{"compound": "C10H24ClGaN2O2", "space_group": "P-1", "method": "r²SCAN+rVV10 shifted to the HSE06 gap", "n(0)": 1.59, "high-frequency dielectric constant ε_∞": 2.53, "n at 589 nm": 1.60, "Δn(λ → ∞)": 0.030, "optical birefringence at 589 nm": 0.033, "Abbe's number": 62}